When KHCl2 in P2_1/m is calculated with BEEF-vdW (remark: without LO-TO splitting), the highest-frequency Γ mode without LO–TO splitting is 2461 cm^-1. We ran r2SCAN on W5Mo in C2/m and found that its density of states N(E) averaged over approximately EF ± 0.2 eV is 0.432 states/eV per atom. When Ta2RuGe2 in P4/mbm (lattice fixed to that of Hf2RuGe2) is calculated with r2SCAN, the B0 is 148 GPa. We ran r2SCAN on BaNbO3 in P6_3/mmc and found that its density of states N(E) averaged over approximately EF ± 0.4 eV is 0.211 states/eV per atom. We ran HSE06 on CuAg3Hg2Si2S8 in P1 (at a pressure of 1 GPa) and found that its calculated VBM–CBM gap is 1.73 eV. When BaPbF6 in R-3 is calculated with PBEsol, the B0 is 36 GPa. When kesterite Cu2ZnSiS4 in I-4 is calculated with r2SCAN, the elastic modulus C33 is 119.4 GPa, the elastic modulus C44 is 51.92 GPa, the Poisson's ratio (Hill) is 0.307, the longitudinal sound speed in the polycrystalline material is 5.844 km s⁻¹, the shear sound speed (polycrystalline) is 3.082 km s⁻¹ and the θD from elastic constants is 391.4 K. When Rb2Hg3Pb2S8 in P-1 is calculated with HSE06, the calculated Eg^dir is 2.071 eV.